GGA-PBEsol gives a slab model of the (100) surface of Co₂FePt (about 7 Å thick) an average DOS within approximately ±0.2 eV of the Fermi level of 1.090 states/eV per atom, a spin polarization near the Fermi level of -60.78 % and a maximum site-projected spin moment of 2.993 Bohr magnetons. rMS-RPBEl gives Ti3Ir [Fm-3m] an average DOS within approximately ±0.2 eV of the Fermi level of 1.519 states/eV per atom and a mean magnitude of the group velocity on the Fermi surface of 3.091 10⁵ m/s. GGA-PBEsol predicts that the (11-20) facet of Ge₄PdPt₂ [R-3m] (7.9 Å film) has an average DOS within approximately ±0.2 eV of the Fermi level of 0.413 states/eV per atom. WC gives Te₂Y [P4/nmm] an average DOS within approximately ±0.2 eV of the Fermi level of 0.190 states/eV per atom. GGA-PBEsol predicts that the (10-10) facet of Al₃RuSn₂Y₃ [P-62m] (18.6 Å film) has an average DOS within approximately ±0.2 eV of the Fermi level of 0.540 states/eV per atom. r²SCAN gives a slab model of the (101) surface of Nb₈Ru (about 9 Å thick ({310} on the underlying cubic axes)) an average DOS within approximately ±0.2 eV of the Fermi level of 0.939 states/eV per atom. GGA-PBEsol predicts that a slab model of the (0001) surface of BaSn₃ (about 8 Å thick) has an average DOS within approximately ±0.2 eV of the Fermi level of 0.650 states/eV per atom. GGA-PBEsol predicts that the (10-10) facet of GaHf₆P₂ [P-62m] (12.3 Å film) has an average DOS within approximately ±0.2 eV of the Fermi level of 0.830 states/eV per atom. HSE gives the (100) facet of BaMg₅Pt₂ [Immm] (10.8 Å film) (remark: doubtful) an average DOS within approximately ±0.2 eV of the Fermi level of 0.353 states/eV per atom. HISS+SOC gives the (110) facet of AuCa₂Ga [P4/mmm] (5.0 Å film) (remark: doubtful) an average DOS within approximately ±0.2 eV of the Fermi level of 0.330 states/eV per atom. r²SCAN gives Mo₃Ti₅ [P4/mmm] an average DOS within approximately ±0.2 eV of the Fermi level of 1.508 states/eV per atom. GGA-PBEsol gives the (100) facet of Ag₄AuIn [C2/m] (4.3 Å film) (remark: doubtful) an average DOS within approximately ±0.2 eV of the Fermi level of 0.373 states/eV per atom. HSE gives the (110) surface of Ca2YZn3 [P4/mmm] (5.0 Å film) an average DOS within approximately ±0.2 eV of the Fermi level of 0.559 states/eV per atom. PBEsol+D3 predicts that the (010) facet of CuPS [Pnma] (8.8 Å film) has an average DOS within approximately ±0.2 eV of the Fermi level of 0.346 states/eV per atom. r²SCAN gives the (100) facet of Au₄CaCd₂ [I4/mmm] (7.1 Å film) (remark: doubtful) an average DOS within approximately ±0.2 eV of the Fermi level of 0.345 states/eV per atom. MGGAC gives the (100) facet of AsYZr [I4/mmm] (8.1 Å film) an average DOS within approximately ±0.2 eV of the Fermi level of 0.978 states/eV per atom. GGA-PBEsol gives the (11-20) facet of Mo₂N₄RuTi [P-3m1] (4.3 Å film) an average DOS within approximately ±0.2 eV of the Fermi level of 0.586 states/eV per atom. vdW-DF-cx gives the (100) facet of SiTiW [Pnma] (10.0 Å film) an average DOS within approximately ±0.2 eV of the Fermi level of 0.719 states/eV per atom. HISS+SOC gives CuGe₂Hf [P4/nmm] an average DOS within approximately ±0.2 eV of the Fermi level of 0.301 states/eV per atom. HSE predicts that AuSiY [P-6m2] has an average DOS within approximately ±0.2 eV of the Fermi level of 0.414 states/eV per atom and a mean magnitude of the group velocity on the Fermi surface of 6.154 10⁵ m/s. r²SCAN predicts that the (11-20) facet of PdSn [P6₃/mmc] (8.1 Å film) (remark: doubtful) has an average DOS within approximately ±0.2 eV of the Fermi level of 0.516 states/eV per atom. BLYP gives the (110) facet of Ag₈Sc [I4/mmm] (6.1 Å film) an average DOS within approximately ±0.2 eV of the Fermi level of 0.481 states/eV per atom. LDA gives the (001) facet of AsMnSe [P2₁/c] (8.0 Å film) an average DOS within approximately ±0.2 eV of the Fermi level of 0.626 states/eV per atom, a spin polarization near the Fermi level of -20.50 % and a maximum site-projected spin moment of 2.428 Bohr magnetons. r²SCAN predicts that As₂C₂Nb₃Ti [P3m1] has an average DOS within approximately ±0.2 eV of the Fermi level of 0.268 states/eV per atom.